At the ωB97M-V//ωB97X-D3(BJ) level, gaseous AlMe2(NH3) (name: amminedimethylaluminium) shows an E(cation//cation) − E(cation//neutral) of -1.00 eV and an anion relaxation energy (E$_{relaxed}$ − E$_{neutral}$ geometry) of -0.13 eV.